Calculated properties

a film of Ni₃Ge(100) on Gd₃GaO₆(110) was studied in r2SCAN+rVV10 with HSE06 band edges (remark: this method failed a lab check: a barrier's change between two metals on one substrate; 4f levels left out), where its n-type Schottky barrier equals 2.03 eV and its p-type Schottky barrier equals 3.29 eV.